DFT results

formula & space group & method & remark & result \\
\hline
MoMn2Pt & P4/mmm & DFT (PBEsol) & - & C12 211.9 GPa; C13 203.9 GPa; C33 386.2 GPa; C44 204.3 GPa; maximum spin magnetic moment on a single atom 1.219 Bohr magnetons; ν_H 0.268 \\
MnPtCu₂ & I4/mmm, #139 & DFT (PBEsol) & - & C12 160.7 GPa; C13 153.0 GPa; C33 232.2 GPa; C44 100.9 GPa; maximum spin magnetic moment on a single atom 3.650 Bohr magnetons; ν_H 0.332 \\
TaTiCrRu & P4mm, #99 & DFT (PBEsol) & - & C12 154.1 GPa; C13 140.1 GPa; C33 403.7 GPa; C44 74.64 GPa; maximum spin magnetic moment on a single atom 0.282 Bohr magnetons; ν_H 0.319 \\
Ni₂RhAl & P4/mmm, #123 & DFT (PBEsol) & - & C12 205.7 GPa; C13 169.0 GPa; C33 292.5 GPa; C44 132.8 GPa; maximum spin magnetic moment on a single atom 0.243 Bohr magnetons; ν_H 0.321 \\
FeAuNi & I4mm, #107 & DFT (PBEsol) & - & C12 131.6 GPa; C13 167.7 GPa; C33 225.7 GPa; C44 94.91 GPa; maximum spin magnetic moment on a single atom 2.763 Bohr magnetons; ν_H 0.352 \\
Gd5AsSb4 & I4/mmm & DFT (PBEsol) & - & C12 64.62 GPa; C13 14.82 GPa; C33 163.9 GPa; C44 22.32 GPa; ν_H 0.256; isotropic aggregate V_P 3.791 km s⁻¹ \\
TiAg₂Au & I4/mmm, #139 & DFT (r2SCAN) & doubtful: it relaxed to a cell whose proportions differ from the given one's by over 8% & C12 123.0 GPa; C13 95.98 GPa; C33 117.4 GPa; C44 47.56 GPa; maximum spin magnetic moment on a single atom 1.126 Bohr magnetons; ν_H 0.354 \\
MnCoNiCd & F4̄3m, #216 & DFT (PBEsol) & - & C12 143.5 GPa; C44 99.53 GPa; maximum spin magnetic moment on a single atom 3.132 Bohr magnetons; ν_H 0.340; isotropic aggregate V_P 5.058 km s⁻¹; isotropic aggregate V_S 2.491 km s⁻¹ \\
Co₂AuIn & P4/mmm, #123 & DFT (PBEsol) & - & C12 112.2 GPa; C13 160.6 GPa; C33 173.2 GPa; C44 112.5 GPa; maximum spin magnetic moment on a single atom 1.063 Bohr magnetons; ν_H 0.351 \\
CrPtS2 & R-3m & DFT (PBEsol) & - & C12 65.33 GPa; C13 118.8 GPa; C33 576.6 GPa; C44 63.62 GPa; maximum spin magnetic moment on a single atom 0.567 Bohr magnetons; ν_H 0.288 \\
FePt₂Zn & P4/mmm, #123 & DFT (PBEsol) & - & C12 106.6 GPa; C13 176.6 GPa; C33 282.8 GPa; C44 107.9 GPa; maximum spin magnetic moment on a single atom 3.001 Bohr magnetons; ν_H 0.317 \\
L10 NiPd & P4/mmm, #123 & DFT (PBEsol) & - & C12 127.7 GPa; C13 182.3 GPa; C33 260.4 GPa; C44 122.0 GPa; maximum spin magnetic moment on a single atom 0.741 Bohr magnetons; ν_H 0.328 \\